First-principles data

Crystal; Symmetry; Method; Result
Ca2RhNbO6; P21/c, monoclinic; r2SCAN meta-GGA; "rms displacement along one axis at 298 K (Ca) 0.082 Å; rms displacement along one axis at 298 K (Rh) 0.049 Å; rms displacement along one axis at 298 K (Nb) 0.055 Å; rms displacement along one axis at 298 K (O) 0.078 Å"
Rb3AsSe4; Pnma, orthorhombic; r²SCAN+rVV10; "rms displacement along one axis at 298 K (Rb) 0.179 Å; rms displacement along one axis at 298 K (As) 0.129 Å; rms displacement along one axis at 298 K (Se) 0.158 Å"
CdCN2; R-3m, rhombohedral; r2SCAN meta-GGA; "rms displacement along one axis at 298 K (Cd) 0.095 Å; rms displacement along one axis at 298 K (C) 0.093 Å; rms displacement along one axis at 298 K (N) 0.106 Å"
LiAlB14; Imma, orthorhombic; r2SCAN meta-GGA; "rms displacement along one axis at 298 K (Li) 0.221 Å; rms displacement along one axis at 298 K (Al) 0.082 Å; rms displacement along one axis at 298 K (B) 0.057 Å"
ordered Mg0.75Cd0.25Se; P-43m, cubic; r²SCAN+rVV10; "rms displacement along one axis at 298 K (Mg) 0.129 Å; rms displacement along one axis at 298 K (Cd) 0.138 Å; rms displacement along one axis at 298 K (Se) 0.121 Å"
Pd2Si; Pnma, orthorhombic; r2SCAN meta-GGA; "rms displacement along one axis at 298 K (Pd) 0.083 Å; rms displacement along one axis at 298 K (Si) 0.082 Å"
CaZrO3; Cmcm, orthorhombic; r2SCAN meta-GGA; "rms displacement along one axis at 298 K (Ca) 0.089 Å; rms displacement along one axis at 298 K (Zr) 0.064 Å; rms displacement along one axis at 298 K (O) 0.076 Å"
Ba3Bi(BO3)3; R-3, rhombohedral; r2SCAN meta-GGA; "rms displacement along one axis at 298 K (Ba) 0.095 Å; rms displacement along one axis at 298 K (Bi) 0.090 Å; rms displacement along one axis at 298 K (B) 0.095 Å; rms displacement along one axis at 298 K (O) 0.123 Å"
sanguite (KCuCl3); -; r²SCAN+rVV10; "rms displacement along one axis at 298 K (K) 0.168 Å; rms displacement along one axis at 298 K (Cu) 0.144 Å; rms displacement along one axis at 298 K (Cl) 0.153 Å"
Cs2KMnF6; I4/mmm, tetragonal; r²SCAN+U; "rms displacement along one axis at 298 K (Cs) 0.134 Å; rms displacement along one axis at 298 K (K) 0.111 Å; rms displacement along one axis at 298 K (Mn) 0.095 Å; rms displacement along one axis at 298 K (F) 0.150 Å"
MgNiO2; R-3m, rhombohedral; r²SCAN+U; "rms displacement along one axis at 298 K (Mg) 0.064 Å; rms displacement along one axis at 298 K (Ni) 0.059 Å; rms displacement along one axis at 298 K (O) 0.064 Å"
Zn4SeS3; R3m; r2SCAN meta-GGA; "rms displacement along one axis at 298 K (Zn) 0.105 Å; rms displacement along one axis at 298 K (Se) 0.094 Å; rms displacement along one axis at 298 K (S) 0.091 Å"
Y6RuO12; R-3, rhombohedral; r2SCAN meta-GGA; "rms displacement along one axis at 298 K (Y) 0.069 Å; rms displacement along one axis at 298 K (Ru) 0.057 Å; rms displacement along one axis at 298 K (O) 0.082 Å"
Zr5Ge3; P63/mcm, hexagonal; r2SCAN meta-GGA; "rms displacement along one axis at 298 K (Zr) 0.066 Å; rms displacement along one axis at 298 K (Ge) 0.069 Å"
Zr3GeO8; I-42m, tetragonal; r2SCAN meta-GGA; "rms displacement along one axis at 298 K (Zr) 0.061 Å; rms displacement along one axis at 298 K (Ge) 0.059 Å; rms displacement along one axis at 298 K (O) 0.077 Å"
Tm2O2(CN2); P-3m1, trigonal; r2SCAN meta-GGA; "rms displacement along one axis at 298 K (Tm) 0.067 Å; rms displacement along one axis at 298 K (C) 0.082 Å; rms displacement along one axis at 298 K (O) 0.076 Å; rms displacement along one axis at 298 K (N) 0.096 Å"